Computed values

With r2SCAN+rVV10, we obtain for tetragonal V$_3$B$_2$ (100)/hexagonal ScTe (10$\bar{1}$1) a work of separation W$_{sep}$ of 2.90 J/m^2, a shortest film–substrate distance of 2.35 Å and a contact potential difference Φ(V$_3$B$_2$) − Φ(ScTe) of 0.0921 eV.

Calculations on P21/m TiS3(001) on P-4m2 AlInAs2(100) [zincblende (110)] with r2SCAN+rVV10 yield a work of separation W$_{sep}$ of 0.293 J/m^2, a shortest film–substrate distance of 3.46 Å and an interface dipole of -0.0147 eV.

With r2SCAN+rVV10, we obtain for V (110) bonded to Hf-terminated orthorhombic perovskite-type SrHfO$_3$ (010) (remark: this method failed a lab check: a work of adhesion's change between two substrates) a work of separation W$_{sep}$ of 2.04 J/m^2, a work of adhesion (lesser of the work of separation and twice the metal surface energy) of 2.04 J/m^2 and a contact angle θ of 108 °.

With r2SCAN+rVV10, we obtain for trigonal HfS$_2$ (0001)/cubic InAs (100) a work of separation W$_{sep}$ of 0.298 J/m^2, a shortest film–substrate distance of 2.87 Å and an interface dipole of 0.507 eV.

With r2SCAN+rVV10, we obtain for bct In (110)/orthorhombic ScGe$_2$ (010), fit 2 a work of separation W$_{sep}$ of 1.72 J/m^2, a shortest film–substrate distance of 2.71 Å and a contact potential difference Φ(In) − Φ(ScGe$_2$) of -1.06 eV.

With r2SCAN+rVV10, we obtain for Cmcm ScGe2(010) on I4/mmm Ba2SnO4(001) (remark: this method failed a lab check: work of separation) a work of separation W$_{sep}$ of 0.953 J/m^2.

With r2SCAN+rVV10, we obtain for antiferroelectric PbZrO$_3$ (001)/cubic Ba$_2$MgWO$_6$ (100) a work of separation W$_{sep}$ of 2.58 J/m^2, a shortest film–substrate distance of 2.04 Å and an interface dipole of 2.09 eV.

With r2SCAN+rVV10, we obtain for Pmn21 Ag3PSe4(010) on F-43m GaAs(111)B a work of separation W$_{sep}$ of 0.654 J/m^2, a shortest film–substrate distance of 2.38 Å and an interface dipole of 0.604 eV.

With r2SCAN+rVV10, we obtain for β-SiB$_3$ (010)/cubic Ge (100), fit 2 a work of separation W$_{sep}$ of 1.98 J/m^2, a shortest film–substrate distance of 2.03 Å and an interface dipole of 0.630 eV.

With r2SCAN+rVV10, we obtain for chalcopyrite CuAlTe$_2$ (110)/rhombohedral KSmS$_2$ (10$\bar{1}$4) a work of separation W$_{sep}$ of 0.479 J/m^2, a shortest film–substrate distance of 2.30 Å and an interface dipole of 1.90 eV.

With r2SCAN+rVV10, we obtain for α-Al (100)/cubic CoO (100) (remark: this method failed a lab check: work of separation) a work of separation W$_{sep}$ of 1.40 J/m^2.

With r2SCAN+rVV10, we obtain for half-Heusler HoNiSb (110)/tetragonal CuGaSe$_2$ (110) a work of separation W$_{sep}$ of 1.35 J/m^2, a shortest film–substrate distance of 2.27 Å and an interface dipole of -1.12 eV.

Calculations on tetragonal SnO (001)/tetragonal Cu$_2$S (101) with r2SCAN+rVV10 yield a work of separation W$_{sep}$ of 0.532 J/m^2, a shortest film–substrate distance of 2.50 Å and an interface dipole of -1.22 eV.

With r2SCAN+rVV10, we obtain for Ta (110) bonded to ZrO$_2$ ($\bar{1}$11) (baddeleyite type) (remark: this method failed a lab check: a work of adhesion's change between two substrates) a work of separation W$_{sep}$ of 2.12 J/m^2, a work of adhesion (lesser of the work of separation and twice the metal surface energy) of 2.12 J/m^2 and a contact angle θ of 105 °.

Calculations on polar orthorhombic ZrO$_2$ (110)/cubic Sc$_2$O$_3$ (110) with r2SCAN+rVV10 yield a work of separation W$_{sep}$ of 3.24 J/m^2, a shortest film–substrate distance of 1.93 Å and an interface dipole of 1.25 eV.

Calculations on R-3c Al2O3(11-23) on Fm-3m RbI(100) with r2SCAN+rVV10 yield a work of separation W$_{sep}$ of 0.775 J/m^2, a shortest film–substrate distance of 2.63 Å and an interface dipole of 0.784 eV.

With r2SCAN+rVV10, we obtain for monoclinic LaNbO$_4$ (110)/rhombohedral TiNb$_3$O$_6$ (11$\bar{2}$0), fit 2 a work of separation W$_{sep}$ of 0.793 J/m^2, a shortest film–substrate distance of 2.01 Å and an interface dipole of -0.643 eV.

With r2SCAN+rVV10, we obtain for tetragonal BaNb$_7$O$_9$ (001)/hexagonal Ru (10$\bar{1}$0) a work of separation W$_{sep}$ of 2.64 J/m^2, a shortest film–substrate distance of 2.20 Å and a contact potential difference Φ(BaNb$_7$O$_9$) − Φ(Ru) of -1.93 eV.

With r2SCAN+rVV10, we obtain for orthorhombic K$_2$S$_3$ (110)/C54 RuAl$_2$ (111) a work of separation W$_{sep}$ of 1.38 J/m^2, a shortest film–substrate distance of 2.17 Å and an interface dipole of -0.585 eV.

Calculations on tetragonal Mn$_2$Au (001)/cubic MgSe$_2$ (100) with r2SCAN+rVV10 (remark: this method failed a lab check: work of separation) yield a work of separation W$_{sep}$ of 2.50 J/m^2.

Calculations on orthorhombic Pd$_7$Se$_4$ (010)/tetragonal TiAl (110) with r2SCAN+rVV10 yield a work of separation W$_{sep}$ of 3.14 J/m^2, a shortest film–substrate distance of 2.48 Å and a contact potential difference Φ(Pd$_7$Se$_4$) − Φ(TiAl) of 0.932 eV.

Calculations on TiAl (101) bonded to ZrO$_2$ (001) (baddeleyite type) with r2SCAN+rVV10 (remark: this method failed a lab check: a work of adhesion's change between two substrates) yield a work of separation W$_{sep}$ of 2.05 J/m^2, a work of adhesion (lesser of the work of separation and twice the metal surface energy) of 2.05 J/m^2 and a contact angle θ of 89.9 °.

Calculations on rhombohedral NaScO$_2$ (10$\bar{1}$4)/rhombohedral InGaZnO$_4$ (11$\bar{2}$0) with r2SCAN+rVV10 yield a work of separation W$_{sep}$ of 1.28 J/m^2, a shortest film–substrate distance of 1.95 Å and an interface dipole of -1.54 eV.

With r2SCAN+rVV10, we obtain for Rh(111) on Sr-ended SrSnO3(010) (orthorhombic perovskite structure) (remark: this method failed a lab check: a work of adhesion's change between two substrates) a work of separation W$_{sep}$ of 1.03 J/m^2, a work of adhesion (lesser of the work of separation and twice the metal surface energy) of 1.03 J/m^2 and a contact angle θ of 128 °.